(001)-oriented BaCdS2 surface (space group Pnma), 13.8 Å thin film by HISS -> computed bandgap 3.48 eV
PbSrHfS4 (space group Cmmm) by GGA-PBEsol -> computed bandgap 0.62 eV